Calculated properties

NbNi6Al (P-6m2) by SCAN+rVV10 (remark: doubtful: it includes the strain energy of another functional's geometry) → formation energy -0.4 eV per atom